Calculated properties

formula, space group, system, functional, remark, result
amorphous In-Ga-Zn oxide (In:Ga:Zn = 1:4:1), -, "Ga atom (neighbours O at 1.87, 1.93, 2.00, 2.00 and 2.02 Å; nearest metal Ga at 2.77 Å; 2.17 Å from the defect) at an O vacancy (charge +2; the missing O was bonded to 1 In and 2 Ga; nearest metals In at 1.8 Å, Ga at 2.2 Å, Ga at 2.5 Å, In at 3.2 Å and Ga at 3.5 Å)", LAK on r²SCAN geometries, such values missed their lab check; a learned potential made the glass; includes a lasting rearrangement of the glass, ⁷¹Ga C_Q 15.9 MHz; η (EFG) 0.53
amorphous-phase Ga₂O₃, -, "O atom (bonded to 3 Ga; 3.68 Å from the defect) (the higher in coupling of 2 such) at an O vacancy (charge 0; the missing O was bonded to 4 Ga; nearest metals Ga at 2.0 Å, Ga at 2.1 Å, Ga at 2.3 Å, Ga at 2.3 Å and Ga at 3.1 Å)", r2SCAN, such values missed their lab check; a learned potential made the glass, oxygen-17 quadrupolar coupling C_Q 5.42 MHz; η (EFG) 0.51
reaction Al(N(CH3)2)3* → Al(N(CH3)2)2* + N(CH3)2* on Al-terminated θ-CuAl2(001) precovered with 2.2 hfac per nm², -, "1.83 nm² cell, hfac: hexafluoroacetylacetonate", rev-vdW-DF2, "the layer has a lower arrangement that the search missed; the surface itself rearranges; the layer rearranges into a higher form than its reference, and a lower one may exist; the search may have missed a lower arrangement of the layer", "TS Al···N distance (bond cleavage) 3.02 Å; ν_imag of the transition state (magnitude, slab frozen) 45 cm-1; transition-state net Bader charge of the adsorbate 0.09 e; ΔE_ZPE‡ for the forward reaction 0.00 eV"
α-cristobalite SiO₂(101) with a single-silanol density of 4.9 nm⁻², -, "reaction O-Zr(NMe2)(OH)2* + H2O → O-Zr(OH)3* + HNMe2 (co-reactant's ligand exchange; following O-H* + Zr(NMe2)4 → O-Zr(NMe2)3* + HNMe2 and then O-Zr(NMe2)3* + H2O → O-Zr(NMe2)2(OH)* + HNMe2 and then O-Zr(NMe2)2(OH)* + H2O → O-Zr(NMe2)(OH)2* + HNMe2; the grafted Zr is bonded to one O and one OH of the surface), cell area 1.63 nm²", r²SCAN+rVV10, -, "highest occupied level of the slab relative to the vacuum level after the reaction and removal of any gaseous product -7.68 eV; energy of the slab's lowest unoccupied state relative to the vacuum level after reaction and removal of any gas-phase product -1.28 eV; outward dipole moment change Δμ per cell after the reaction step, relative to the surface before it, excluding any gas-phase product -0.08 e Å"
reaction MoO2(acac)2* → MoO2(acac)* + acac* on Mo(111), -, acac: acetylacetonate, r²SCAN+rVV10//rev-vdW-DF2, "the same calculation in rev-vdW-DF2 missed its lab check; no saddle, as the path falls straight to the products", "barrier along the proposed path, relative to the adsorbed reactant 0.17 eV"
A-La₂O₃, -, "Zr_La–Al_La center, charge -1, atom: Al with 4 O at 1.77 to 1.83 Å, 1 Zr at 3.17 Å and 2 La at 3.23 Å, part of the defect", r2SCAN, -, Al Bader charge q (ground state) 2.45 e
NH₃-promoted hydrolytic cleavage of the Si–O bond of Si(NH₂)₂(OH)-OSiH₃ (a cluster representing silicon oxynitride) in water, -, "3 additional explicit H₂O, etchant at 1 mol L⁻¹, associative reaction path", PBE0-D3(BJ)/SMD//B3LYP-D4, "this method missed its lab check; probably overstates the barrier, as another protonated group would leave first", "ΔG‡(25 °C, largest rise from reactants or any earlier minimum) 75.6 kJ mol⁻¹; base-10 logarithm of the per-bond Eyring rate in s⁻¹ at 25 °C and an etchant concentration of 1 mol L⁻¹ -0.5"
C, Fd3̄m, "point defect N_C, total magnetic moment 1 μB for q = 0 and 0 μB for q = -1", r²SCAN + one-dimensional multiphonon theory with HSE06 coupling, "such values missed their lab check badly, and real capture can be far faster", "electron-capture cross section of the 0 charge state at room temperature, direct multiphonon process 1.3e-15 cm²"
a-In–Ga–Zn–O with cation ratio In:Ga:Zn = 1:2:1, -, H on metal at an O vacancy holding one H (charge +1), LAK on r²SCAN geometries, "such values missed their lab check, which had only other elements; a learned potential made the glass; some sites include a lasting rearrangement of the glass", "mean abs(C_Q) for ²H over 24 sites 0.071 MHz; smallest ²H NMR quadrupolar coupling magnitude C_Q in a set of 24 sites 0.042 MHz; ²H quadrupole coupling e²qQ/h (C_Q), largest magnitude among 24 sites 0.092 MHz; spread (1 s.d.) in the absolute value of the nuclear quadrupole coupling constant C_Q of ²H among 24 sites 0.014 MHz; mean abs(C_Q) of ²H over 8 sites coordinated by 1 Ga 0.077 MHz; mean abs(C_Q) of ²H over 3 sites coordinated by 1 Ga and 1 Zn 0.077 MHz"
CH2CH(CH)O adsorbed on Ir(100), -, -, rev-vdW-DF2, -, sum of net atomic Bader charges over the adsorbate -0.69 e; ΔΦ_ads at an area of 1.19 nm² per adsorbate -0.57 eV; highest adsorbate normal-mode frequency (harmonic approximation) 3011 cm-1
hydrogen-terminated germanium (110) with one Ge-H bond per top-layer atom, -, "etch step (*Ge)(*GeH)2Ge• + CH3F(g) → (*Ge)(*GeH)2GeF + CH3(g) (the dangling bond taking F from CH3F), cell area 1.36 nm²", r²SCAN+rVV10, -, Ge-F distance at the transition state (a bond that the reaction forms) 2.06 Å; scissile F–C bond length in the transition structure 1.76 Å; lower-bound value of the transition structure's imaginary frequency 662 cm-1
"alpha-AlF₃ (011̄2), 5-fold coordinated site", -, "ligand transfer F* + Si(CH3)3(NMe2) → NMe2* + SiF(CH3)3, which hands NMe2 to a top Al atom (originally bonded to 5 F), 1.92 nm² supercell", rev-vdW-DF2//r²SCAN+rVV10, r2SCAN+rVV10 missed its lab check on barriers; the product has a lower form, largest cumulative energy rise from any state to a later one on the reaction and desorption pathway 2.23 eV